We ran GGA-PBE on TbPO4 in I41/amd (remark: the highest of several in any direction) and found that its LO phonon at Γ is 1133 cm⁻¹.

When beta-K2CrO4 is calculated with r²SCAN (remark: the highest of several in any direction), the LO phonon at Γ is 994 cm⁻¹.

When ZrS3 in P21/m is calculated with HSEsol (remark: the highest of several in any direction), the LO phonon at Γ is 558 cm⁻¹.

We ran r2SCAN+D4 on ordered chalcopyrite ZnSnP2 (remark: the highest of several in any direction) and found that its LO phonon at Γ is 364 cm⁻¹.

When trigonal Li2ZrF6 is calculated with B3LYP (remark: the highest of several in any direction), the LO phonon at Γ is 618 cm⁻¹.

When chalcopyrite ZnGeP2 is calculated with GGA-PBEsol (remark: the highest of several in any direction), the LO phonon at Γ is 393 cm⁻¹.

We ran r2SCAN+D4 on KNb3O8 in Cmcm (remark: the highest of several in any direction) and found that its LO phonon at Γ is 1005 cm⁻¹.

We ran HSE on 2H-WSe2 in P63/mmc (remark: the highest of several in any direction) and found that its LO phonon at Γ is 319 cm⁻¹.

We ran r2SCAN+D3 on geikielite (MgTiO3) in R-3 (remark: the highest of several in any direction) and found that its LO phonon at Γ is 823 cm⁻¹.

When rock-salt LaS in Fm-3m is calculated with AM05 (remark: the same as its TO mode, since it is a metal in this method), the LO phonon at Γ is 264 cm⁻¹.